Formula	Symmetry	expt.	Method	Bulk elastic modulus [GPa]
w-BN	P63mc	bulk modulus 400 GPa (wurtzite, 300 K)	vdW-DF-C09	381